formula & space group & case & functional & typical nearest-neighbor distance d(Mg–Mg) [angstrom] & typical distance d(Mg–Ir) to the closest Ir atom [angstrom] & typical nearest-neighbor distance d(Ir–Ir) [angstrom] \\
\hline
Ir & Fm-3m & randomly placed Mg atoms on Ir sites, 12.0 per 100 lattice sites & DFT (PBEsol) & 2.78 & 2.69 & 2.68 \\